Computed values

With optB88-vdW//rev-vdW-DF2, we obtain for the elementary step Al(N(CH3)2)3* + TiF4* → Al(N(CH3)2)3F* + TiF3* on γ-TiAl(110) with Al termination (remark: the same calculation in rev-vdW-DF2 missed its lab check) an activation barrier from the separately adsorbed reactants of 1.17 eV.

With r2SCAN+rVV10//rev-vdW-DF2, we obtain for the reaction of adsorbed W(CH3) with adsorbed H to give adsorbed W and adsorbed CH4 on the (110) surface of tungsten (remark: the same calculation in rev-vdW-DF2 missed its lab check; only an estimate, as no saddle converged) an activation barrier from the separately adsorbed reactants of 0.95 eV.

With optB88-vdW//rev-vdW-DF2, we obtain for CH3C(CH2)OH* + O* → CH3C(CH)OH* + OH* on Ru(0001) (remark: the same calculation in rev-vdW-DF2 missed its lab check) an activation barrier from the separately adsorbed reactants of 1.42 eV.

With optB88-vdW//rev-vdW-DF2, we obtain for the reaction Rh(Me-amd)(CO)2* + H* → Rh(CO)2* + HMe-amd* on Rh(111) (HMe-amd: N,N'-dimethylacetamidine, Me-amd: N,N'-dimethylacetamidinate) (remark: the same calculation in rev-vdW-DF2 missed its lab check; DFT didn't follow the whole path) an activation barrier from the separately adsorbed reactants of 0.83 eV.

Calculations on C2H5* + O* → C2H4* + OH* on Cu(111) with optB88-vdW//rev-vdW-DF2 (remark: the same calculation in rev-vdW-DF2 missed its lab check) yield an activation barrier from the separately adsorbed reactants of 0.58 eV.

Calculations on the surface step Al(CH3)2* + TaF5* → Al(CH3)2F* + TaF4* on the aluminum-terminated (110) face of Al3Ta with r2SCAN+rVV10//rev-vdW-DF2 (remark: the same calculation in rev-vdW-DF2 missed its lab check; the top lies below the separated reactants or products) yield an activation barrier from the separately adsorbed reactants of -0.03 eV.

Calculations on the reaction N2H4* + Cl* → NH2NH* + HCl* on Ni(111) with optB88-vdW//rev-vdW-DF2 (remark: the same calculation in rev-vdW-DF2 missed its lab check; probably too high; only an estimate, as no saddle converged) yield an activation barrier from the separately adsorbed reactants of 1.36 eV.

With r2SCAN+rVV10//rev-vdW-DF2, we obtain for the reaction MoCp2Cl2* + O* → MoCpCl2* + cyclo[CH(O)CHCHCHCH]* on Mo(110) (remark: the same calculation in rev-vdW-DF2 missed its lab check; the barrier may be far too high, as the path may not begin at the reactant's lowest pose; only an estimate, as no saddle converged; further bonds break past the saddle) an activation barrier from the separately adsorbed reactants of 0.93 eV.

Calculations on the reaction Rh(Me-amd)* + H* → Rh* + HMe-amd* on Al/Rh-terminated RhAl(110) (HMe-amd: N,N'-dimethylacetamidine, Me-amd: N,N'-dimethylacetamidinate) with r2SCAN+rVV10//rev-vdW-DF2 (remark: the same calculation in rev-vdW-DF2 missed its lab check; the saddle is only one stage's, and another may be higher; a lower path, on which other bonds change too, may exist; DFT didn't follow the whole path) yield an activation barrier from the separately adsorbed reactants of 1.49 eV.

Calculations on the reaction Ir(C2H4)2(acac)* + O* → Ir(C2H4)2* + CH3C(O)2CHC(CH3)O* on Ir(211) (acac: acetylacetonate) with optB88-vdW//rev-vdW-DF2 (remark: the same calculation in rev-vdW-DF2 missed its lab check; only an estimate, as no saddle converged) yield an activation barrier from the separately adsorbed reactants of 2.26 eV.

With r2SCAN+rVV10//rev-vdW-DF2, we obtain for the reaction TiF4* + H* → TiF3* + HF* on the N/Ti-terminated TiN(100) surface (remark: the same calculation in rev-vdW-DF2 missed its lab check; freeing the products takes more than this barrier; a reactant or product has no intact minimum) an activation barrier from the separately adsorbed reactants of 2.53 eV.

Calculations on the reaction TaNF3* + H* → TaNF2* + HF* on N-terminated ε-TaN(10-11) with optB88-vdW//rev-vdW-DF2 (remark: the same calculation in rev-vdW-DF2 missed its lab check; freeing the products takes more than this barrier; probably too high; only an estimate, as no saddle converged; a reactant or product has no intact minimum) yield an activation barrier from the separately adsorbed reactants of 2.61 eV.

Calculations on Ti(CH3)2* + H* → Ti(CH3)* + CH4* on Al-terminated Al3Ti(110) with RPBE//rev-vdW-DF2 (remark: the saddle is only one stage's, and another may be higher; a lower minimum lies just before the saddle; DFT didn't follow the whole path) yield an activation barrier from the separately adsorbed reactants of 0.59 eV.

Calculations on the surface step MoCl5* + SiCl3* → MoCl4* + SiCl4* on the silicon-terminated (110) face of Mo3Si with rev-vdW-DF2 (remark: this method missed its lab check; the top lies below the separated reactants or products) yield an activation barrier from the separately adsorbed reactants of 0.63 eV.

With optB88-vdW//rev-vdW-DF2, we obtain for the reaction NH3* + Cl* → NH2* + HCl* on the Al/Ni-terminated NiAl(110) surface (remark: the same calculation in rev-vdW-DF2 missed its lab check) an activation barrier from the separately adsorbed reactants of 1.43 eV.

Calculations on the reaction SiI* + H* → HI* + Si* on Si-terminated Mo5Si3(110) with rev-vdW-DF2 (remark: this method missed its lab check) yield an activation barrier from the separately adsorbed reactants of 1.86 eV.